DFT results

Formula  Symmetry  Case  Theory  EA [eV]
In2PSb  -  film with its surfaces parallel to the (110) planes, with a thickness of about 9 Å  TM  3.89
Sn2S3Te  C2/m  sheet, 2 layers  rev-vdW-DF2  5.55
LaHBr2  P63/mmc, no. 194  two-dimensional crystal, layer number N = 1  r2SCAN+D3(BJ)  3.11
BaCaCdAsBi (100)  Cmc21, no. 36  thickness t = 4.6 Å  r2SCAN  1.85